## amorphous InGaZnO4 (cooled at 270 K/ps), In atom (bonded to 6 O; 3.03 Å from the defect) at an O vacancy holding two H (charge 0; as two H on metals; the missing O was bonded to 1 In, 1 Ga and 2 Zn; nearest metals Ga at 1.8 Å, Zn at 2.0 Å, In at 2.2 Å, Zn at 2.3 Å and In at 3.6 Å)
LAK on r2SCAN geometries results
remark: such values missed their lab check, which had only other elements; a learned potential made the glass
quadrupole coupling C_Q of ¹¹⁵In: 163 MHz

## carbon (Fd-3m, #227), substitutional Ru atom, with 1 × 10²⁰ cm⁻³ of charge-neutral defects
r2SCAN + T-matrix and Boltzmann transport results
remark: this method missed its lab check
mean phonon-defect scattering rate (4 THz): 6.2 ns⁻¹
mean phonon-defect scattering rate (6 THz): 570 ns⁻¹
mean phonon-defect scattering rate (8 THz): 160 ns⁻¹
mean phonon-defect scattering rate (12 THz): 51 ns⁻¹
mean phonon-defect scattering rate (16 THz): 93 ns⁻¹
mean phonon-defect scattering rate (24 THz): 110 ns⁻¹

## aqueous species Ru(C2H7NO)2(H2O)2³⁺, octahedral, doublet, ligand bound by 2 alcohol OH and 2 amine N, protonated at coordinated alcohol O ×2; ligand, in any protonation state: ethanolamine
B3LYP-D4/C-PCM with no outer waters results
shortest bond length from Ru to the ligand's alcohol OH: 2.019 Å
longest bond length from Ru to the ligand's alcohol OH: 2.131 Å
shortest bond length from Ru to the ligand's amine N: 2.064 Å
longest bond length from Ru to the ligand's amine N: 2.083 Å
shortest bond length from Ru to water: 2.035 Å
longest bond length from Ru to water: 2.090 Å

## am-Ga2O3, O atom (bonded to 3 Ga; 3.70 Å from the defect) at interstitial H (charge -1; as a hydroxyl; nearest metals Ga at 2.6 Å, Ga at 2.6 Å, Ga at 2.8 Å, Ga at 2.9 Å and Ga at 3.1 Å)
DFT-r2SCAN results
remark: not checked against measurements; a learned potential made the glass; metals trap two of the electrons, and in HSE06 such forms are almost never as stable as charge +1; includes a lasting rearrangement of the glass; without the cell's charged background, about 0.2 eV higher per unit of positive charge; with the core hole its sign may differ
initial-state O 1s binding-energy shift (relative to its element's mean in the defect-free film): -0.25 eV
initial-state O 1s binding-energy shift (relative to the same atom without the defect): 0.12 eV

## breaking of the Si-N bond by H2F3⁻(aq) in SiN_x modeled as the cluster Si(NH2)3-NH2, explicit solvation by 3 further H2O, 1 mol dm⁻³ etchant, by an associative mechanism
ωB97M-V/SMD//B3LYP-D4 results
remark: this method missed its lab check; ωB97M-V's Si-N barriers are far below those from measured etch rates
gas-phase electronic part of the Gibbs energy barrier at 25 °C: 50.8 kJ/mol
continuum solvation part of the Gibbs energy barrier at 25 °C: -13.5 kJ/mol
zero-point part of the Gibbs energy barrier at 25 °C: -12.3 kJ/mol
thermal enthalpy part of the Gibbs energy barrier at 25 °C: 3.1 kJ/mol
entropic (-TΔS) part of the Gibbs energy barrier at 25 °C: -7.3 kJ/mol

## bixbyite indium sesquioxide (Ia-3, #206), N–vacancy defect pair (N_O–V_In), energetically preferred configuration in each charge state
DFT-r2SCAN results
remark: not checked against measurements
relaxation volume (charge 0): 2.2 Å³

## MoP (P-6m2), free-standing 0.8 nm thick (0001) film, 5 atomic layers, both faces Mo-terminated, with 5.5 N atoms/nm² adsorbed in an ordered layer on the top face
DFT-r2SCAN results
remark: not checked against measurements; for the clean film: magnetic here, unlike the bulk, perhaps spuriously
adsorption energy per N atom (against ½ N2, negative if bound, without zero-point energy): -2.24 eV

## gaseous Al(C2H5)2Cl, at 10 Pa with 100 Pa N2 as the bath gas
unimolecular rate theory on PBE0-D3(BJ) results
remark: the same calculation in ωB97M-V missed its lab check on main-group rates
log10 of the total one-step unimolecular decomposition rate in s⁻¹ (100 °C): -6.2
log10 of the total one-step unimolecular decomposition rate in s⁻¹ (200 °C): -2.2
log10 of the total one-step unimolecular decomposition rate in s⁻¹ (300 °C): 0.5
log10 of the total one-step unimolecular decomposition rate in s⁻¹ (400 °C): 2.4
temperature at which the total one-step unimolecular decomposition rate reaches 0.01 s⁻¹: 205 °C

## reaction MoH2Cp2* → MoHCp2* + H* on Si-terminated hexagonal MoSi2(10-11)
harmonic transition-state theory on optB88-vdW//rev-vdW-DF2 results
remark: the same calculation in rev-vdW-DF2 missed its lab check on barriers
log10 of the forward rate constant in s⁻¹ (200 °C): 9.3
log10 of the forward rate constant in s⁻¹ (300 °C): 9.8
log10 of the forward rate constant in s⁻¹ (400 °C): 10.2
log10 of the reaction probability per collision from the gas (300 °C): 0.0

## Al2O3 on GaAs(001) (Ga-term.), O atom (bonded to 3 Al at 1.73 to 1.87 Å; 6.2 Å into the amorphous Al2O3 from the interface) in a stack
r2SCAN ΔSCF on HSE06 geometries results
remark: atoms' shifts narrowly missed their lab check; one small model of the interface
core-level O 1s binding-energy shift (relative to the mean line inside the amorphous Al2O3): 0.04 eV

## a free-standing (11-20) film of 10 cation layers cut from wurtzite (P63mc) GaN, with 3 H2O taken up on each face per 29 Å² cell
r2SCAN on r2SCAN+rVV10 geometries results
remark: not checked against measurements
energy relative to the bulk wurtzite (P63mc) phase and free H2O at 0 K: -209.0 meV per cation

## dimerized Si(100) (2×1) fully covered by OH/H pairs, one per dimer, with the OH groups in line along one side of the row, N atom (in a molecule with no bond to the surface; bonded to 2 H and C; accepting an H bond from O, donating an H bond to O) of intact adsorbed aniline, θ = 0.85 nm⁻²
r2SCAN on r2SCAN+rVV10 geometries results
Bader charge of N (ground state): -1.29 e
Bader charge of N (with the core hole, counting its charge): -1.24 e
adsorbate's gain of Bader electrons with the core hole (which overstates the charge transfer): 0.12

## niobium metal (Im-3m, #229), freestanding 2.99 nm thick membrane with (100) surface orientation, made, conduction along [001] at 300 K, 18 atomic planes thick
PBEsol + non-self-consistent spin-orbit coupling on rescaled r2SCAN geometries results
remark: not checked against measurements
ballistic conductance per width: 55.3 G₀/nm
ballistic conductance per cross-sectional area: 1.45 ×10¹⁵ S/m²
ratio to the bulk's ballistic conductance per area: 0.734
ratio to the bulk's conductivity (at the same constant relaxation time): 0.588

## slab model of the tetragonal HfO2 (101) surface (P42/nmc, free-standing, 6 cation layers), 3.6 × 3.6 × 5.2 Å cell setting, bare surfaces, 1 Hf replaced by Ba in the topmost cation layer and 1 O removed from the slab per 45 Å² cell
PBEsol on r2SCAN+rVV10 geometries results
remark: the same calculation in r2SCAN+rVV10 missed its lab check; the doped film is only metastable; includes the doped film's leaving its phase with the dopants in the middle
segregation energy from the film's middle (negative if favorable): -2.001 eV per Ba

## chlorine adatom on free-standing single-layer 1T-ZrSe2
DFT-HSE06 results
most stable charge with Fermi level in mid gap: -1 e
highest stable charge: 1 e
lowest stable charge: -1 e

## Co adatom on Co(1 ML)/Cu(100), pseudomorphic
DFT-PBEsol results
remark: the added element's arrangement is assumed
distance to the nearest Co atom (at the easiest hop's saddle): 2.12 Å
height above the clean surface's outermost atom (at the easiest hop's saddle): 1.45 Å
Bader charge (at the easiest hop's saddle): 0.08 e
magnitude of its Hirshfeld spin moment (at the easiest hop's saddle): 2.10 μB